{"formula": "InGaZnO4 in the amorphous phase", "case": "H atom (neighbours In at 1.87 Å (which has 4 O), Zn at 1.88 Å (3 O), Zn at 2.23 Å (4 O); nearest O at 2.46 and 2.58 Å) at an O vacancy holding one H (charge +1; as H on metal; the missing O was bonded to 2 In and 2 Zn; nearest metals In at 2.0 Å, Zn at 2.2 Å, Zn at 2.2 Å, In at 2.6 Å and Zn at 3.2 Å)", "xc": "HSE06 on r2SCAN geometries", "remark": "such values missed their lab check, which had only other elements; a learned potential made the glass", "²H quadrupole coupling C_Q (eQV_zz/h) [MHz]": -0.034, "asymmetry parameter η of the electric field gradient tensor": 0.78}